Simulation summary

Interstitial C in α-Al2O3 [R-3c] (charge +1, spin 1/2, about C1 symmetry, nucleus: O with 4 Al at 1.86 to 2.00 Å, 2.4 Å from the atom with the most spin) was studied in PBEsol on HSE06 geometries (remark: this charge is never the stable one), where its isotropic ¹⁷O hyperfine coupling a equals -30.0 MHz, its axial ¹⁷O hyperfine coupling b (A∥ = a + 2b) equals -8.35 MHz, its quadrupole coupling eQVzz/h of ¹⁷O equals 2.56 MHz and its net spin on the atom (in its Voronoi cell) equals 0.055 electrons.
Within PBEsol on HSE06 geometries, a complex of H at an interstitial site and B incorporated on the Si sublattice (Hᵢ–B_Si) in quartz (silicon(IV) oxide) [P3₂21] (charge -1, spin 1/2, about C1 symmetry, nucleus: O with 2 Si at 1.60 to 1.63 Å, 2.35 Å from the atom with the most spin) (remark: this charge is never the stable one) is found to have an isotropic ¹⁷O hyperfine coupling a of -29.2 MHz, an axial ¹⁷O hyperfine coupling b (A∥ = a + 2b) of -4.21 MHz, a quadrupole coupling eQVzz/h of ¹⁷O of -5.40 MHz and a net spin on the atom (in its Voronoi cell) of 0.027 electrons.
Cr incorporated on the Ga sublattice (Cr_Ga) in indium gallium zinc oxide (InGaZnO₄) [P2/m] (Ga and Zn ordered in rows, charge +2, spin 1/2, about Cs symmetry, nucleus: O with 1 Cr at 1.80 Å and 3 In at 2.26 to 2.40 Å, 1.8 Å from the atom with the most spin) was studied in HSE06 hybrid DFT, where its isotropic ¹⁷O hyperfine coupling a equals 0.12 MHz, its axial ¹⁷O hyperfine coupling b (A∥ = a + 2b) equals -8.45 MHz, its quadrupole coupling eQVzz/h of ¹⁷O equals -3.18 MHz, its field-gradient asymmetry η equals 0.50, its net spin on the atom (in its Voronoi cell) equals 0.019 electrons and its net p spin on the atom (in its PAW sphere) equals 0.008 electrons.
As incorporated on the O sublattice (As_O) in baddeleyite-type hafnium(IV) oxide (charge 0, spin 1/2, on the O site with 3 Hf at a mean 2.08 Å, about C1 symmetry, nucleus: O with 3 Hf at 2.06 to 2.14 Å, 3.14 Å from the atom with the most spin) was studied in PBEsol on HSE06 geometries (remark: this charge is never the stable one), where its isotropic ¹⁷O hyperfine coupling a equals -8.85 MHz, its axial ¹⁷O hyperfine coupling b (A∥ = a + 2b) equals -3.34 MHz, its quadrupole coupling eQVzz/h of ¹⁷O equals -0.67 MHz and its net spin on the atom (in its Voronoi cell) equals 0.033 electrons.
Within PBEsol on HSE06 geometries, Mn on Zn's site in wurtzite ZnO [P63mc] (charge +2, spin 3/2, about Cs symmetry, nucleus: O with 1 Mn at 1.77 Å and 3 Zn at 2.13 to 2.14 Å, 1.77 Å from the atom with the most spin) is found to have an isotropic ¹⁷O hyperfine coupling a of -2.16 MHz, an axial ¹⁷O hyperfine coupling b (A∥ = a + 2b) of 5.13 MHz, a quadrupole coupling eQVzz/h of ¹⁷O of -3.76 MHz and a net spin on the atom (in its Voronoi cell) of 0.054 electrons.
Within r2SCAN on HSE06 geometries, Al incorporated on the Zr sublattice (Al_Zr) in baddeleyite (zirconium(IV) oxide) (charge +1, spin 1, about C1 symmetry, nucleus: O with 3 Zr at 2.03 to 2.21 Å, 2.73 Å from the atom with the most spin) (remark: a lower, rearranged state exists; in a test radical the isotropic part was over 25% off the all-electron value) is found to have an isotropic ¹⁷O hyperfine coupling a of -6.91 MHz and an axial ¹⁷O hyperfine coupling b (A∥ = a + 2b) of -5.42 MHz.
A vacancy of O next to a vacancy of O in HfZrO4 [Pc] (polar orthorhombic phase, Hf and Zr in alternate (001) planes, charge +1, spin 1/2, on the O site with 1 Hf and 2 Zr at a mean 2.11 Å and the O site with 2 Hf and 2 Zr at a mean 2.19 Å, about C1 symmetry, nucleus: O with 2 Hf at 2.06 to 2.11 Å and 1 Zr at 2.11 Å, 3.29 Å from the atom with the most spin) was studied in r2SCAN on HSE06 geometries (remark: in a test radical the isotropic part was over 25% off the all-electron value), where its isotropic ¹⁷O hyperfine coupling a equals -7.70 MHz and its axial ¹⁷O hyperfine coupling b (A∥ = a + 2b) equals -3.92 MHz.
A complex of interstitial O and H at an interstitial site (Oᵢ–Hᵢ) in bixbyite diindium trioxide [Ia-3] (charge 0, spin 1/2, about C1 symmetry, nucleus: O with 4 In at 2.16 to 2.22 Å, 2.52 Å from the atom with the most spin) was studied in PBEsol on HSE06 geometries (remark: this charge is never the stable one), where its isotropic ¹⁷O hyperfine coupling a equals -15.8 MHz, its axial ¹⁷O hyperfine coupling b (A∥ = a + 2b) equals -21.8 MHz, its quadrupole coupling eQVzz/h of ¹⁷O equals -1.48 MHz and its net spin on the atom (in its Voronoi cell) equals 0.134 electrons.
A complex of interstitial O and Al incorporated on the Ga sublattice (Oᵢ–Al_Ga) in β-gallium sesquioxide [C2/m] (charge -1, spin 1/2, on the Ga site with 6 O at a mean 2.00 Å, about C1 symmetry, nucleus: O with 1 Al at 1.81 Å and 2 Ga at 1.88 to 1.93 Å, 2.12 Å from the atom with the most spin) was studied in DD-PBE0 on HSE06 geometries (remark: this charge is never the stable one), where its isotropic ¹⁷O hyperfine coupling a equals -58.1 MHz, its axial ¹⁷O hyperfine coupling b (A∥ = a + 2b) equals -30.8 MHz, its quadrupole coupling eQVzz/h of ¹⁷O equals 2.98 MHz and its net spin on the atom (in its Voronoi cell) equals 0.168 electrons.